Simulation summary

According to HSE06, V5Ga2Si (Fmmm, No. 69) has a density of states within about 0.4 eV of the Fermi energy of 0.400 states/eV per atom.
At the r2SCAN level, a Zr-for-Sc substitution (ZrSc) (next to 1 As, 3 P and 2 S) in Sc6As2P3S (P-1, No. 2) (1 out of 18) shows a density of states within about 0.4 eV of the Fermi energy of 0.231 states/eV per atom.
At the HSE03 level, a neutral Al-on-Pt antisite (AlPt) in Sc2Pt3Al (R-3m, No. 166) (24-atom simulation cell) shows a density of states within about 0.4 eV of the Fermi energy of 0.408 states/eV per atom.
At the PBEsol level, a neutral Pt-on-Si antisite (PtSi) (9-fold site) in Pt2NiSi4 (R-3m, No. 166) (28-atom simulation cell) shows a density of states within about 0.4 eV of the Fermi energy of 0.354 states/eV per atom.